| compound | symmetry | case | theory | remark | result |
|---|---|---|---|---|---|
| Ba4Pd4Te3Se | Imm2 | (010) in-plane biaxial strain of +1% | PET-OMat-S (machine-learned potential) | without LO-TO splitting | top zone-centre optical mode 141 1/cm |
| InGaAl4N6 | Cm | - | PET-OMat-S (machine-learned potential) | - | lowest ω_opt(Γ) (< 0 if imaginary) 111.1 1/cm |